Calculated properties

| formula | case | functional | remark | result |
|---|---|---|---|---|
| a free-standing (110) film of 5 cation layers cut from tetragonal (P42/nmc) Hf0.5Zr0.5O2 | indexed on a 3.6 × 3.6 × 5.2 Å cell, Hf and Zr in alternate planes, bare | r2SCAN+rVV10 | not checked against measurements; the film left that phase as it relaxed, and what it became depends on the search | average bond length d$_{avg}$ in cation layer 1 counted from the side where the vacuum level is higher 2.053 Å; average bond length d$_{avg}$ in cation layer 2 counted from the side where the vacuum level is higher 2.114 Å; average bond length d$_{avg}$ in cation layer 3 counted from the side where the vacuum level is higher 2.120 Å; average bond length d$_{avg}$ in cation layer 4 counted from the side where the vacuum level is higher 2.114 Å; average bond length d$_{avg}$ in cation layer 5 counted from the side where the vacuum level is higher 2.057 Å |
| antipolar o-ZrO$_{2}$ (211) film (Pbca, freestanding, 5 cation layers thick) | ε$_{∥}$ = +3% (biaxial), both faces clean, (hkl) in the 10.1 × 5.3 × 5.1 Å setting | r2SCAN+rVV10 | not checked against measurements | mean nearest-neighbor cation–anion distance in cation layer 1 from the surface (two-face average) 2.099 Å; mean nearest-neighbor cation–anion distance in cation layer 2 from the surface (two-face average) 2.156 Å; mean nearest-neighbor cation–anion distance in cation layer 3 from the surface (two-face average) 2.167 Å |
| slab model of the orthorhombic Pca21 HfO$_{2}$ (111) surface (free-standing, 2 cation layers) | polar along c, both faces bare | r2SCAN+rVV10 | not checked against measurements | average bond distance in metal layer 1 counting from the positively polarised surface 2.107 Å; average bond distance in metal layer 2 counting from the positively polarised surface 2.103 Å |